a Si dangling bond (backed by three Si) near the interface of HfO2/nitrided SiO2 on Si(001) (interface 1 (SiO2 on the upper Si(001) face), 1.1 Å into the Si) was studied in TASK (remark: one site in one model; the same calculation in HSE06 failed its lab check), where its ε(+1/0) − E_VBM, Si equals 0.13 eV and its ε(0/-1) − E_VBM, Si equals 0.42 eV.

a Si dangling bond (backed by three Si) with N in place of the Si near the interface of Al2O3 on Si(001) (0.9 Å into the Si from interface 1, the upper (001) face of Si against Al2O3) was studied in DFT (r2SCAN) (remark: one site in one model; one charge is only metastable; the same calculation in HSE06 missed its lab check), where its ε(0/-1) − E_VBM, Si equals 1.38 eV, its ε(0/-2) − E_VBM, Si equals 1.17 eV and its ε(-1/-2) − E_VBM, Si equals 0.95 eV.

Within HISS, a regular silicon-silicon bond with extra hydrogen close to the interface between SiO2 and Si(001) (model 3) (1.6 Å on the silicon side of interface no. 1) (remark: one site in one model; the passivant doesn't stay bonded at the defect; the defect moves or rebonds away from this site; the same calculation in HSE06 missed its lab check) is found to have an ε(+1/0) − E_VBM, Si of 0.44 eV and an ε(0/-1) − E_VBM, Si of 1.36 eV.

V_N near the Si2N2O/Si(001) interface (Δz = 0.4 Å into Si from interface 2, site with coordination 3 (all Si)) was studied in HISS (remark: one site in one model; a metastable level in HSE06; the same calculation in HSE06 missed its lab check), where its ε(0/-1) − E_VBM, Si equals 1.35 eV.